orthorhombic YFO (Pnma, orthorhombic)
functional: derived from displacements and Berry phases for the dielectric response (r²SCAN+U)
mean polar phonon frequency: 235 cm^-1